Simulation summary

| crystal | case | functional | remark | result |
|---|---|---|---|---|
| 5-layer stack of BN in Ab Bc Ab Bc Ca stacking | sites lettered from the bottom, anions in capitals | r2SCAN+rVV10 | not checked against measurements | layer-layer binding energy per vdW interface 21.53 meV/Å² |
| a 5-layer stack of MoS2 in AbA BcB CbC BcB AbA stacking | sites lettered from the bottom, anions in capitals | DFT (LDA) | not checked against measurements; the LDA lacks long-range dispersion | layer-layer binding energy per vdW interface 12.73 meV/Å² |
| a bilayer of H-WSTe (Te-W-S from the bottom) on MoSe2 sliding from AbA BcB to AbA CaC stacking | sites lettered from the bottom, anions in capitals, strained to a common lattice | rev-vdW-DF2 | not checked against measurements; sensitive to the choice of valence shells | AbA CaC interlayer binding energy 23.50 meV/Å²; energy barrier along the sliding pathway from the AbA CaC-stacked structure 21.54 meV per unit cell; E_barrier/area for interlayer sliding from AbA CaC 2.256 meV/Å²; sliding barrier (out of AbA BcB stacking) 11.71 meV per unit cell; maximum interlayer shear stress for sliding out of AbA CaC stacking 557 MPa |
| antiparallel bilayer ZrSe₂ sliding from AbC AcB to AbC BaC stacking | at -4% biaxial strain, sites lettered from the bottom, anions in capitals | rev-vdW-DF2 | not checked against measurements; rough, as the gap is nearly or fully closed; sensitive to the choice of valence shells | interlayer cohesive energy 21.17 meV/Å²; interlayer sliding barrier 12.15 meV per unit cell; barrier height per unit area along the sliding path 1.072 meV/Å²; interlayer shear strength 257 MPa |
| 3L GaS (AbbA BccB CaaC) | sites lettered from the bottom, anions in capitals | r2SCAN+rVV10 | not checked against measurements | layer-layer binding energy per vdW interface 15.46 meV/Å²; potential step (top vacuum minus bottom vacuum) -20.2 mV; vertical 2D polarization (up is positive) -0.179 pC/m |
| monolayer MoS₂ supported by a polar CuGaP₂Se₆ monolayer | 2×2 on 1×1 cells, the polar layer strained to fit, the polar layer's dipole away from MoS2, which lies on its side without the Cu | r2SCAN+rVV10 | not checked against measurements | interlayer cohesive energy 16.28 meV/Å²; interlayer gap Δz between the interfacial atomic planes 3.410 Å; electrostatic potential difference (top vacuum minus bottom vacuum) -0.427 V; charge transfer in electrons from the polar layer to MoS₂ 2.27 ×10¹² cm⁻² |
| R-stacked bilayer WS₂ sliding from the AbA BcB to the AbA CaC configuration | at -4% biaxial strain, sites lettered from the bottom, anions in capitals | DFT (LDA) | not checked against measurements; the LDA lacks long-range dispersion | interlayer cohesive energy 11.77 meV/Å² |
| a stack of MoSe2, MoSe2 and WSe2 (bottom to top) in AbA BcB CbC stacking | sites lettered from the bottom, anions in capitals, strained to a common lattice | DFT (LDA) | not checked against measurements; the LDA lacks long-range dispersion | layer-layer binding energy per vdW interface 13.32 meV/Å² |